DFT results

The reaction Zn* + F* + Sn(acac)2(g) → Zn(acac)* + SnF(acac)(g) at a top Zn atom (originally bonded to 4 F and 1 O) on fluorinated wz-ZnO(10-10), 11.9 F nm⁻² (1.34 nm² supercell) was studied in HSE06-D3(BJ)//r2SCAN+rVV10 (remark: not checked against measurements; the surface is metastable, as it has a lower form), where its reaction energy of ligand uptake equals -0.85 eV. The reaction Hf(acac)2* + F* + Hacac(g) → Hf(acac)3* + HF(g) at a top Hf atom (originally bonded to 5 F and 1 O) on amorphous-phase HfO2, θ(F) = 6.7 nm⁻² (1.19 nm² supercell) was studied in ωB97M-V//r2SCAN+rVV10 (remark: not checked against measurements; a state may be metastable; crowded by its periodic images; one patch of a glass that a learned potential made; the surface is metastable, as it has a lower form), where its reaction energy of ligand uptake equals -0.32 eV. Within ωB97M-V//r2SCAN+rVV10, the reaction Hf* + F* + SiCl4(g) → HfCl* + SiFCl3(g) at the added Hf atom (originally bonded to 6 F) on HfF4(100) with a single HfF4 unit added (1.52 nm² supercell) (remark: not checked against measurements) is found to have a reaction energy of ligand uptake of -0.28 eV. The reaction Si* + F* + C2H6(g) → Si(C2H5)* + HF(g) at a top Si atom (originally bonded to 3 O and 1 F) on amorphous SiO2 with 4.1 F per nm² (1.45 nm² cell) was studied in HSE06-D3(BJ)//r2SCAN+rVV10 (remark: not checked against measurements; one patch of a glass that a learned potential made), where its reaction energy of ligand uptake equals 1.30 eV. Within r2SCAN+rVV10, the reaction Zn* + F* + Sn(acac)2(g) → Zn(acac)* + SnF(acac)(g) at the added Zn atom (originally bonded to 5 F) on ZnF2(110) with a single ZnF2 unit added (1.65 nm² supercell) (remark: not checked against measurements) is found to have a reaction energy of ligand uptake of -1.16 eV. The reaction Co(py)* + pyridine(g) → Co(py)2* (py = pyridine) at a top Co atom (originally bonded to 5 Cl) on (10-14) facet of CoCl2 (1.49 nm² supercell) was studied in ωB97M-V//r2SCAN+rVV10 (remark: not checked against measurements), where its reaction energy of ligand uptake equals -0.37 eV. Within ωB97M-V//r2SCAN+rVV10, the reaction YCl3* + pyridine(g) → YCl3(py)* (py = pyridine) at a top Y atom (originally bonded to 5 O) on bare bixbyite Y2O3(111) (1.94 nm² cell) (remark: not checked against measurements; a state may be metastable) is found to have a reaction energy of ligand uptake of -0.04 eV. Within ωB97M-V//r2SCAN+rVV10, the reaction AlCl* + F* + HCl(g) → AlCl2* + HF(g) at a top Al atom (originally bonded to 3 F and 3 O) on fluorinated α-Al2O3(0001) with 10.2 F/nm² (1.37 nm² supercell with the surface rebuilt) (remark: not checked against measurements; a state may be metastable; the starting site has a lower form; the surface has many rebuilt forms, and lower ones may exist) is found to have a reaction energy of ligand uptake of 0.41 eV.